Computed values

Calculations on In$_{2}$Pb [Fm-3m] with DFT-LDA yield a lowest optical-branch frequency at the BZ center (negative for an imaginary mode) of 81.87 cm⁻¹.
Calculations on Ba4Zr4O11 [Amm2] with MACE-MPA-0 (machine-learned potential) (remark: doubtful) yield a lowest optical-branch frequency at the BZ center (negative for an imaginary mode) of 30.65 cm⁻¹.
Calculations on C$_{6}$H$_{8}$N$_{2}$ [P2$_{1}$/c] with rVV10 yield a lowest optical-branch frequency at the BZ center (negative for an imaginary mode) of 62.97 cm⁻¹.
Calculations on CS$_{14}$ [R-3m] (under 3 GPa) with rVV10 yield a lowest optical-branch frequency at the BZ center (negative for an imaginary mode) of 38.24 cm⁻¹.
Calculations on Al$_{11}$InO$_{17}$ [P6$_{3}$/mmc] ((10-10) biaxial strain, ε = -1%) with r²SCAN yield a lowest optical-branch frequency at the BZ center (negative for an imaginary mode) of 40.46 cm⁻¹, an average high-frequency dielectric constant of 3.072 and a directionally averaged long-wavelength refractive index of 1.753.
With PET-OMat-S (machine-learned potential), we obtain for CuNi$_{4}$SbSn$_{2}$ [I4/mmm] a lowest optical-branch frequency at the BZ center (negative for an imaginary mode) of -109.3 cm⁻¹.
Calculations on B$_{4}$Cr$_{2}$InTa [Pmmm] with PET-OMat-S (machine-learned potential) yield a lowest optical-branch frequency at the BZ center (negative for an imaginary mode) of 76.80 cm⁻¹.
With r²SCAN, we obtain for CuSbU [P6$_{3}$/mmc] (remark: doubtful: this method may have relaxed the cell to another structure than the given one) a lowest optical-branch frequency at the BZ center (negative for an imaginary mode) of 89.34 cm⁻¹.
With HISS, we obtain for HfMnCoSn [F-43m] a lowest optical-branch frequency at the BZ center (negative for an imaginary mode) of 182.4 cm⁻¹.
With GGA-PBEsol, we obtain for Cu$_{4}$IrTa [F-43m] a lowest optical-branch frequency at the BZ center (negative for an imaginary mode) of 96.55 cm⁻¹.
Calculations on CScTeY [P6$_{3}$mc] with GGA-PBEsol yield a lowest optical-branch frequency at the BZ center (negative for an imaginary mode) of 75.96 cm⁻¹.
With PET-OMat-S (machine-learned potential), we obtain for AgS$_{2}$Y [Amm2] a lowest optical-branch frequency at the BZ center (negative for an imaginary mode) of -32.48 cm⁻¹.
Calculations on RhNi4 [I4/mmm] with rVV10 yield a lowest optical-branch frequency at the BZ center (negative for an imaginary mode) of 112.2 cm⁻¹.
With SevenNet-0 (machine-learned potential), we obtain for MgHg2SeTe2 [Immm] a lowest optical-branch frequency at the BZ center (negative for an imaginary mode) of -32.84 cm⁻¹.
Calculations on BaN$_{2}$Zr [R-3m] with HSE yield a lowest optical-branch frequency at the BZ center (negative for an imaginary mode) of -96.34 cm⁻¹.
With PET-OMat-S (machine-learned potential), we obtain for Mo$_{5}$Ni$_{2}$ [C2/m] a lowest optical-branch frequency at the BZ center (negative for an imaginary mode) of -60.49 cm⁻¹.
Calculations on P$_{2}$SiZr$_{6}$ [P-62m] with GGA-PBEsol yield a lowest optical-branch frequency at the BZ center (negative for an imaginary mode) of 114.4 cm⁻¹.
Calculations on C5H5FIN [P21/m] with PET-MAD-S 1.6+D3(BJ) (machine-learned potential) (remark: doubtful: it relaxed to a cell whose proportions differ from the given one's by over 8%) yield a lowest optical-branch frequency at the BZ center (negative for an imaginary mode) of 28.39 cm⁻¹.
With MACE-MPA-0 (machine-learned potential), we obtain for LaYLu2O6 [P4/mmm] a lowest optical-branch frequency at the BZ center (negative for an imaginary mode) of -224.7 cm⁻¹.
With AM05, we obtain for Li3N [P6/mmm] a lowest optical-branch frequency at the BZ center (negative for an imaginary mode) of -82.15 cm⁻¹.
Calculations on Cd$_{2}$Ti$_{5}$Zn [I4/mmm] with PET-OMAD-S (machine-learned potential) yield a lowest optical-branch frequency at the BZ center (negative for an imaginary mode) of 96.42 cm⁻¹.
With rVV10, we obtain for Fe$_{2}$Sb$_{3}$ [R-3c] (remark: doubtful) a lowest optical-branch frequency at the BZ center (negative for an imaginary mode) of 72.30 cm⁻¹.
With SevenNet-l3i5 (machine-learned potential), we obtain for BGa$_{2}$NP$_{2}$ [Cm] a lowest optical-branch frequency at the BZ center (negative for an imaginary mode) of 98.12 cm⁻¹.
Calculations on Mg2La2Sb2P [I4/mmm] with MACE-MPA-0 (machine-learned potential) yield a lowest optical-branch frequency at the BZ center (negative for an imaginary mode) of -69.45 cm⁻¹.